DFT results

compound & space group & case & functional & result \\
\hline
Zn2GeO4 & I-42d & (110) surface, 7.6 Å film & DFT-PBEsol & avg. NN distance rNN 1.807 Å; slab thickness d between the centres of the outermost atoms 7.380 Å; shortest interatomic contact 1.721 Å \\
CsRbLu2Se4 & C2/m, #12 & (010)-oriented surface, thickness t = 6.3 Å & DFT-PBE & avg. NN distance rNN 2.939 Å; slab thickness d between the centres of the outermost atoms 5.506 Å; shortest interatomic contact 2.664 Å \\
ScCo2Si2 & I4/mmm & (100) surface, 5.6 Å film & DFT-PBEsol & avg. NN distance rNN 2.328 Å; slab thickness d between the centres of the outermost atoms 3.933 Å; shortest interatomic contact 2.176 Å \\
ordered Ge0.5Si0.5O2 & P2_1/c, #14 & (010)-oriented surface, thickness t = 6.6 Å & DFT-PBE & avg. NN distance rNN 1.774 Å; slab thickness d between the centres of the outermost atoms 6.260 Å; shortest interatomic contact 1.716 Å \\
Sr2MoRuO6 & I4/m, #87 & (100)-oriented surface, thickness t = 5.6 Å & DFT-PBE & avg. NN distance rNN 1.973 Å; slab thickness d between the centres of the outermost atoms 5.323 Å; shortest interatomic contact 1.767 Å \\
thortveitite-type magnesium diarsenate & - & (110)-oriented surface, thickness t = 15.5 Å & DFT-PBE & avg. NN distance rNN 1.773 Å; slab thickness d between the centres of the outermost atoms 14.81 Å; shortest interatomic contact 1.697 Å \\
PbO & P4/nmm & sheet, 1 layer & rVV10 & avg. NN distance rNN 2.359 Å; vertical height h between the lowest and highest atoms 2.436 Å; unit cell dimension a 4.040 Å \\
titania & P6_222, #180 & (11-20)-oriented surface, thickness t = 12.4 Å & DFT-r2SCAN & avg. NN distance rNN 1.816 Å; slab thickness d between the centres of the outermost atoms 10.24 Å; shortest interatomic contact 1.805 Å \\